tetragonal Fe<sub>2</sub>MnNi<sub>5</sub>Pt<sub>4</sub> (space group P4mm), substitutional Au on the Ni site (next to 4 Fe, 4 Ni and 4 Pt), with 20% gold by WC → density of states within about 0.4 eV of the Fermi level 0.879 states/eV per atom, spin polarisation near the Fermi level -40.08 %, net spin moment of the cell 13.64 μB, largest spin moment on one atom 3.412 μB
tetragonal C<sub>5</sub>Hf<sub>2</sub>Ta<sub>3</sub> (space group I4/mmm), substitutional O on the C site (next to 6 Ta), with 10% oxygen by PBEsol → density of states within about 0.4 eV of the Fermi level 0.319 states/eV per atom
1T'-MoTe<sub>2</sub> by LDA → density of states within about 0.4 eV of the Fermi level 0.373 states/eV per atom
Li2AuP (space group P63/mmc) by r2SCAN+SOC → density of states within about 0.4 eV of the Fermi level 0.074 states/eV per atom
rock-salt TaC (space group Fm-3m) by LDA → density of states within about 0.4 eV of the Fermi level 0.313 states/eV per atom
cubic AuNa<sub>2</sub>Sn (space group F-43m), neutral interstitial O, 32-atom supercell by r2SCAN → density of states within about 0.4 eV of the Fermi level 0.325 states/eV per atom
LuRu2Si2 (space group I4/mmm), Ge substituting for Si, 1 in 10 by optB88-vdW → density of states within about 0.4 eV of the Fermi level 0.483 states/eV per atom
HfZrNb2O8 (space group I-42m) by r2SCAN (remark: doubtful) → density of states within about 0.4 eV of the Fermi level 0.509 states/eV per atom
AlB2-type B<sub>2</sub>Mo, substitutional S on the B site, on 1 of 16 sublattice sites by WC → density of states within about 0.4 eV of the Fermi level 0.301 states/eV per atom
monoclinic C<sub>3</sub>Ge<sub>2</sub>Si<sub>4</sub>Sn (space group Cm), substitutional B on the C site (site 1 of 3), with 16.7% boron by GFN1-xTB (tight binding) → density of states within about 0.4 eV of the Fermi level 0.219 states/eV per atom
monoclinic AgAl<sub>3</sub>Cu<sub>2</sub> (space group P2/m), neutral Ag vacancy, 36-atom supercell by r2SCAN → density of states within about 0.4 eV of the Fermi level 0.304 states/eV per atom
monoclinic O<sub>3</sub>PbSn<sub>2</sub> (space group P2<sub>1</sub>/m), substitutional Au on the Sn site (site 2 of 2), on 1 of 8 sublattice sites by PBE+D3(BJ) → density of states within about 0.4 eV of the Fermi level 0.111 states/eV per atom
hexagonal AlB<sub>6</sub>Mg<sub>2</sub> (space group P6/mmm) by r2SCAN → density of states within about 0.4 eV of the Fermi level 0.143 states/eV per atom
rhombohedral PbSn (space group R-3m), substitutional In on the Pb site, on 1 of 16 sublattice sites by PBEsol (remark: doubtful: the k-mesh, or the interpolation on it, may be too coarse) → density of states within about 0.4 eV of the Fermi level 0.671 states/eV per atom
trigonal HfSe<sub>4</sub>Ta (space group P-3m1), substitutional As on the Se site (next to 3 Hf), on 1 of 16 sublattice sites by LDA → density of states within about 0.4 eV of the Fermi level 0.389 states/eV per atom
hexagonal GeHfRh (space group P-62m) by PBEsol → density of states within about 0.4 eV of the Fermi level 0.583 states/eV per atom
monoclinic MoReS<sub>4</sub> (space group C2/m) by LDA → density of states within about 0.4 eV of the Fermi level 0.407 states/eV per atom
trigonal Ge<sub>3</sub>Si<sub>7</sub>Sn<sub>2</sub> (space group P3m1), substitutional Sb on the Sn site (next to 4 Si), on 1 of 6 sublattice sites by SCAN → density of states within about 0.4 eV of the Fermi level 0.189 states/eV per atom
hexagonal B<sub>8</sub>Nb<sub>3</sub>Zr (space group P6/mmm), neutral B vacancy (site 1 of 2), 24-atom supercell by PBE → density of states within about 0.4 eV of the Fermi level 0.243 states/eV per atom
CoO<sub>2</sub>Pd delafossite, substitutional Al on the Co site, on 1 of 7 sublattice sites by r2SCAN+rVV10 → density of states within about 0.4 eV of the Fermi level 0.163 states/eV per atom
hexagonal Re (space group P6<sub>3</sub>/mmc), neutral lattice vacancy (site 1 of 2), 36-atom supercell by LDA → density of states within about 0.4 eV of the Fermi level 0.819 states/eV per atom
monoclinic C<sub>4</sub>GeSi<sub>5</sub> (space group Cm) by PBE → density of states within about 0.4 eV of the Fermi level 0.090 states/eV per atom
rhombohedral BIr<sub>3</sub>Li<sub>3</sub>Zr<sub>2</sub> (space group R3m), substitutional C on the B site, on 1 of 4 sublattice sites by PBEsol → density of states within about 0.4 eV of the Fermi level 0.476 states/eV per atom
C15 ZrMn2 (space group Fd-3m), neutral Mn-on-Zr antisite, 24-atom cell by PBEsol (remark: doubtful) → density of states within about 0.4 eV of the Fermi level 1.284 states/eV per atom, net spin moment of the cell 13.84 μB
β-NNb<sub>2</sub> (space group P-31m), neutral Nb vacancy, 27-atom supercell by PBEsol → density of states within about 0.4 eV of the Fermi level 0.424 states/eV per atom
cubic AsInMo<sub>6</sub> (space group Pm-3), neutral interstitial H, 32-atom supercell by optB88-vdW → density of states within about 0.4 eV of the Fermi level 0.548 states/eV per atom
monoclinic MoSi<sub>8</sub>W<sub>3</sub> (space group P2/m) by PBE → density of states within about 0.4 eV of the Fermi level 0.127 states/eV per atom
trigonal Mo<sub>3</sub>N<sub>4</sub>W (space group P-3m1), neutral N self-interstitial, 32-atom supercell by r2SCAN → density of states within about 0.4 eV of the Fermi level 0.364 states/eV per atom
NaTl-type LiZn (space group Fd-3m), substitutional Cd on the Zn site, on 1 of 16 sublattice sites by LDA → density of states within about 0.4 eV of the Fermi level 0.290 states/eV per atom
monoclinic CGe<sub>11</sub>Si<sub>4</sub> (space group Pm), neutral Si vacancy (site 1 of 4), 32-atom supercell by PBE → density of states within about 0.4 eV of the Fermi level 0.186 states/eV per atom
Ti6AlTlN2 (space group Fm-3m), neutral Al vacancy, 40-atom cell by PBE (remark: doubtful: the average over energy may be far from the value at the Fermi level itself, and can even change the other way) → density of states within about 0.4 eV of the Fermi level 0.951 states/eV per atom
TaSiC2 (space group P3m1), Al substituting for Si (site 3 of 3), 1 in 9 by PBE → density of states within about 0.4 eV of the Fermi level 0.270 states/eV per atom